Simulation summary

- zircon-type ZrSiO4, P_Si-P_Si associate, charge +1, spin 1/2, about Cs symmetry, nucleus: O with 1 P at 1.52 Å and 2 Zr at 2.27 to 2.34 Å, 2.27 Å from the atom with the most spin: PBEsol on HSE06 geometries (remark: this charge is never the stable one) isotropic ¹⁷O hyperfine coupling a 6.09 MHz, axial ¹⁷O hyperfine coupling b (A∥ = a + 2b) -0.36 MHz, quadrupole coupling eQVzz/h of ¹⁷O -4.92 MHz, net spin on the atom (in its Voronoi cell) 0.027 electrons
- sapphire (Al2O3), Y_Al-Va_O associate, charge -1, spin 1/2, about C1 symmetry, nucleus: O with 4 Al at 1.84 to 2.05 Å, 2.99 Å from the atom with the most spin: DD-PBE0 on HSE06 geometries isotropic ¹⁷O hyperfine coupling a -57.3 MHz, axial ¹⁷O hyperfine coupling b (A∥ = a + 2b) -5.14 MHz, quadrupole coupling eQVzz/h of ¹⁷O 2.59 MHz, net spin on the atom (in its Voronoi cell) 0.042 electrons
- hafnon (HfSiO4), point defect Mn_Hf, charge -2, spin 5/2, about D2d symmetry, nucleus: O with 1 Si at 1.60 Å, 1 Hf at 2.03 Å and 1 Mn at 2.42 Å, 2.42 Å from the atom with the most spin, mean of 4 alike: PBEsol on HSE06 geometries isotropic ¹⁷O hyperfine coupling a -5.29 MHz, axial ¹⁷O hyperfine coupling b (A∥ = a + 2b) -1.25 MHz, quadrupole coupling eQVzz/h of ¹⁷O -3.12 MHz, net spin on the atom (in its Voronoi cell) 0.036 electrons
- β-Ga2O3, C_O-Cl_O associate, charge 0, spin 1/2, on the O site with 3 Ga at a mean 1.91 Å and the O site with 4 Ga at a mean 2.01 Å, about Cs symmetry, nucleus: O with 3 Ga at 1.83 to 1.96 Å, 2.85 Å from the atom with the most spin, mean of 2 alike: r2SCAN on HSE06 geometries (remark: this charge is never the stable one; in a test radical the isotropic part was over 25% off the all-electron value) isotropic ¹⁷O hyperfine coupling a -19.0 MHz, axial ¹⁷O hyperfine coupling b (A∥ = a + 2b) -4.66 MHz
- tetragonal TiSrO3 (#140), point defect W_Ti, charge +1, spin 1/2, about C1 symmetry, nucleus: O with 1 Ti at 1.96 Å, 1 W at 1.97 Å and 2 Sr at 2.72 to 2.81 Å, 1.97 Å from the atom with the most spin: HSE06 (remark: some of the distortion may be the host's own) isotropic ¹⁷O hyperfine coupling a 4.60 MHz, axial ¹⁷O hyperfine coupling b (A∥ = a + 2b) -1.72 MHz, quadrupole coupling eQVzz/h of ¹⁷O -1.57 MHz, field-gradient asymmetry η 0.16, net spin on the atom (in its Voronoi cell) 0.025 electrons, net s spin on the atom (in its PAW sphere) -0.001 electrons
- rutile (TiO2), point defect Tc_Ti, charge +2, spin 1/2, about C2 symmetry, nucleus: O with 3 Ti at 1.87 to 2.00 Å, 4.6 Å from the atom with the most spin, mean of 4 alike: r2SCAN on HSE06 geometries (remark: in a test radical the isotropic part was over 25% off the all-electron value) isotropic ¹⁷O hyperfine coupling a -1.02 MHz, axial ¹⁷O hyperfine coupling b (A∥ = a + 2b) -0.42 MHz
- m-HfO2, point defect Hg_Hf, charge -3, spin 1/2, about C1 symmetry, nucleus: O with 2 Hf at 1.93 to 2.02 Å and 1 Hg at 2.31 Å, 2.31 Å from the atom with the most spin: HSE06 (remark: this charge is never the stable one) isotropic ¹⁷O hyperfine coupling a -77.5 MHz, axial ¹⁷O hyperfine coupling b (A∥ = a + 2b) -6.26 MHz, quadrupole coupling eQVzz/h of ¹⁷O -0.75 MHz, field-gradient asymmetry η 0.87, net spin on the atom (in its Voronoi cell) 0.056 electrons, net s spin on the atom (in its PAW sphere) 0.009 electrons
- ZrHfO4 (#7), Al_Zr-N_O associate, polar orthorhombic phase, Hf and Zr in alternate (001) planes, charge -1, spin 1/2, on the O site with 1 Hf and 2 Zr at a mean 2.11 Å, about C1 symmetry, nucleus: O with 2 Hf at 2.12 to 2.27 Å and 2 Zr at 2.14 to 2.28 Å, 2.91 Å from the atom with the most spin: DD-PBE0 on HSE06 geometries isotropic ¹⁷O hyperfine coupling a -6.49 MHz, axial ¹⁷O hyperfine coupling b (A∥ = a + 2b) -3.07 MHz, quadrupole coupling eQVzz/h of ¹⁷O -0.97 MHz, net spin on the atom (in its Voronoi cell) 0.019 electrons
- MgO, N_O-Na_Mg associate, charge 0, spin 1, about C2v symmetry, nucleus: O with 6 Mg at 2.09 to 2.11 Å, 3.01 Å from the atom with the most spin, mean of 2 alike: DD-PBE0 on HSE06 geometries isotropic ¹⁷O hyperfine coupling a 1.32 MHz, axial ¹⁷O hyperfine coupling b (A∥ = a + 2b) -0.14 MHz, quadrupole coupling eQVzz/h of ¹⁷O -0.30 MHz, net spin on the atom (in its Voronoi cell) -0.003 electrons
- monoclinic ZrO2 (P21/c), Al on Zr's site next to Ge on Zr's site, charge 0, spin 1/2, about C1 symmetry, nucleus: O with 4 Zr at 2.13 to 2.29 Å, 2.83 Å from the atom with the most spin: HSE06 (remark: a lower, rearranged state exists) isotropic ¹⁷O hyperfine coupling a -3.51 MHz, axial ¹⁷O hyperfine coupling b (A∥ = a + 2b) -2.83 MHz, quadrupole coupling eQVzz/h of ¹⁷O 0.66 MHz, field-gradient asymmetry η 0.87, net spin on the atom (in its Voronoi cell) 0.014 electrons, net s spin on the atom (in its PAW sphere) 0.001 electrons
- cubic Y2O3 (Ia-3), interstitial O next to interstitial O, charge +1, spin 1/2, about C1 symmetry, nucleus: O with 1 O at 1.46 Å and 3 Y at 2.23 to 2.43 Å, part of the defect, 2.72 Å from the atom with the most spin: PBEsol on HSE06 geometries isotropic ¹⁷O hyperfine coupling a 1.01 MHz, axial ¹⁷O hyperfine coupling b (A∥ = a + 2b) -1.98 MHz, quadrupole coupling eQVzz/h of ¹⁷O -17.1 MHz, net spin on the atom (in its Voronoi cell) 0.012 electrons
- ZnO, Ag_Zn-Sn_Zn associate, charge +2, spin 1/2, about C1 symmetry, nucleus: O with 3 Zn at 1.98 Å and 1 Ag at 2.15 Å, 2.15 Å from the atom with the most spin: DD-PBE0 on HSE06 geometries isotropic ¹⁷O hyperfine coupling a -45.2 MHz, axial ¹⁷O hyperfine coupling b (A∥ = a + 2b) -37.3 MHz, quadrupole coupling eQVzz/h of ¹⁷O -4.00 MHz, net spin on the atom (in its Voronoi cell) 0.223 electrons
- rutile GeO2, Al_Ge-Va_O associate, charge 0, spin 1/2, about C2v symmetry, nucleus: O with 3 Ge at 1.88 to 1.91 Å, 3.28 Å from the atom with the most spin, mean of 4 alike: HSE06 (remark: this charge is never the stable one) isotropic ¹⁷O hyperfine coupling a -6.01 MHz, axial ¹⁷O hyperfine coupling b (A∥ = a + 2b) -1.22 MHz, quadrupole coupling eQVzz/h of ¹⁷O 7.92 MHz, field-gradient asymmetry η 0.07, net spin on the atom (in its Voronoi cell) 0.007 electrons, net s spin on the atom (in its PAW sphere) 0.001 electrons
- α-quartz SiO2 (P3221), C on O's site next to S on O's site, charge +1, spin 1/2, about C1 symmetry, nucleus: O with 2 Si at 1.58 to 1.63 Å, 3.98 Å from the atom with the most spin: HSE06 isotropic ¹⁷O hyperfine coupling a -4.95 MHz, axial ¹⁷O hyperfine coupling b (A∥ = a + 2b) -2.13 MHz, quadrupole coupling eQVzz/h of ¹⁷O -5.38 MHz, field-gradient asymmetry η 0.37, net spin on the atom (in its Voronoi cell) 0.011 electrons, net s spin on the atom (in its PAW sphere) 0.001 electrons
- hexagonal La2O3 (#164), N_O-H_i associate, charge +1, spin 1/2, on the O site with 6 La at a mean 2.73 Å, about C1 symmetry, nucleus: O with 4 La at 2.39 to 2.49 Å and 1 H at 2.41 Å, 3.02 Å from the atom with the most spin: HSE06 (remark: this charge is never the stable one) isotropic ¹⁷O hyperfine coupling a -4.54 MHz, axial ¹⁷O hyperfine coupling b (A∥ = a + 2b) -5.01 MHz, quadrupole coupling eQVzz/h of ¹⁷O -1.02 MHz, field-gradient asymmetry η 0.50, net spin on the atom (in its Voronoi cell) 0.028 electrons, net s spin on the atom (in its PAW sphere) 0.001 electrons
- rutile SnO2 (#136), point defect Mn_Sn, charge 0, spin 3/2, about D2h symmetry, nucleus: O with 3 Sn at 2.06 to 2.08 Å, 4.62 Å from the atom with the most spin, mean of 2 alike: HSE06 isotropic ¹⁷O hyperfine coupling a 0.27 MHz, axial ¹⁷O hyperfine coupling b (A∥ = a + 2b) 0.27 MHz, quadrupole coupling eQVzz/h of ¹⁷O 6.84 MHz, field-gradient asymmetry η 0.22, net spin on the atom (in its Voronoi cell) -0.005 electrons, net p spin on the atom (in its PAW sphere) -0.005 electrons